DFT results

Ru2GdB2 (Fddd, #70)
functional: LDA+U
magnetic moment per atom: 1.4 μB/atom

perovskite CrInO3, (001) face, film thickness 7.7 Å
functional: PBEsol+DMFT
remark: not the ground state
computed energy band gap: 1.7 eV

NiWHfSi3 (Pm, #6)
functional: PET-OMat-S (machine-learned potential)
volume: 15 Å3/atom

PbYb (P4/mmm, #123), (110) face, film thickness 12.5 Å
functional: r²SCAN
computed energy band gap: 0.0 eV

AgCu2Cl4 (P-42m), neutral Ag vacancy, 28-atom cell, from the pure elements
functional: r2SCAN+rVV10
formation energy: 0.7 eV

SnGeIn4Se8 (R3m, #160), In_Se^0 defect (next to 1 Ge and 3 In), supercell size: 28 atoms
functional: PBEsol
D(E) averaged from about 0.4 eV below to about 0.4 eV above E_F: 0.276 states/eV per atom

TaBiO4 (P-1, #2), Zr_Ta defect (site 2 of 2), 1 of 4 replaced
functional: B1WC
remark: doubtful
total magnetization of the cell: 0.500 Bohr magnetons
largest local spin magnetic moment μ_spin: 0.104 Bohr magnetons

Cu4ICl3 (P-43m)
functional: SevenNet-0 (machine-learned potential)
speed of sound (shear waves, polycrystal): 1.472 km s⁻¹
elastic Debye temperature θ_D: 178.1 K

Sn2Al3CoLa3 (P31m, #157), Sn_Al^0 defect, supercell size: 27 atoms
functional: PBEsol
D(E) averaged from about 0.4 eV below to about 0.4 eV above E_F: 0.563 states/eV per atom
spin polarization around the Fermi energy: 0.48 %
total magnetization of the cell: 0.204 Bohr magnetons
largest local spin magnetic moment μ_spin: 0.074 Bohr magnetons

In2Al2Cu2Ag (Amm2, #38)
functional: HSE06
formation energy per atom: 0.1 eV atom⁻¹

SnRbCl3 (Amm2, #38)
functional: PBEsol
computed energy band gap: 0.7 eV

NbAlO4 (F-43m, #216), N_O defect, 1 of 16 replaced
functional: HSE06
remark: doubtful: differences from other cells or methods may come from unequal k-meshes, smearings or other settings
largest local spin magnetic moment μ_spin: 0.589 Bohr magnetons